Computed values

Within r²SCAN, Ti2Mo [C2/m] is found to have a shortest Mo–Mo bond length of 2.58 Å and a distance between the nearest titanium and molybdenum atoms of 2.65 Å.
TlBiNiCl6 [P312] was studied in r²SCAN+U+rVV10, where its electron effective mass equals 9.80 mₑ.